When Cu3In in Pm-3m is calculated with SG4, the calculated bandgap is 0.00 eV.